Simulation summary

gas-phase dissociative ionization e⁻ + SnMe3(SiCl3) → SnMe2(SiCl3) + CH3⁺ + 2 e⁻ by ωB97M-V//ωB97X-D3(BJ) (remark: not checked against measurements) -> thermochemical threshold energy at 0 K 12.66 eV
reaction BCl3(NH3)(g) + e⁻ → BCl2(NH3)(g) + Cl⁻(g) by ωB97M-V//ωB97X-D3(BJ) (remark: not checked against measurements) -> thermochemical threshold energy at 0 K 1.50 eV
reaction YBr2(g) + e⁻ → YBr(g) + Br⁻(g) by r2SCAN-D4//ωB97X-D3(BJ) (remark: not checked against measurements) -> thermochemical threshold energy at 0 K 1.46 eV
reaction OCH3(g) + e⁻ → CH3⁺(g) + O(g) + 2e⁻, parent molecule: methoxy radical by ωB97M-V//ωB97X-D3(BJ) (remark: not checked against measurements) -> thermochemical threshold energy at 0 K 13.67 eV
Sn⁻ + S channel of DEA to gaseous SnS by r2SCAN-D4//ωB97X-D3(BJ) (remark: not checked against measurements) -> thermochemical threshold energy at 0 K 3.56 eV
the gas-phase dissociative ionization e⁻ + Al(nPr)Cl → AlCl + nPr⁺ (rearranged) + 2 e⁻ by CCSD(T)//ωB97X-D3(BJ) (remark: not checked against measurements) -> thermochemical threshold energy at 0 K 8.53 eV
the gas-phase dissociative ionization e⁻ + CH2SiH3 → SiH2CH2 + H⁺ + 2 e⁻, parent molecule: silylmethyl radical by PBE0-D3(BJ)//ωB97X-D3(BJ) (remark: not checked against measurements) -> thermochemical threshold energy at 0 K 16.06 eV
reaction GeH(SiH3)(g) + e⁻ → GeH⁻(g) + SiH3(g) by CCSD(T)//ωB97X-D3(BJ) (remark: not checked against measurements) -> thermochemical threshold energy at 0 K 1.25 eV